{"formula": "gaseous C6F12O", "case": "name: perfluoro(2-methyl-3-pentanone)", "xc": "G0W0@ωB97X-D3(BJ)//ωB97X-D3(BJ)", "remark": "not checked against measurements", "BE of occupied level 25 (levels counted from the highest, degeneracies grouped) [eV]": 39.8, "BE of occupied level 27 (levels counted from the highest, degeneracies grouped) [eV]": 40.7}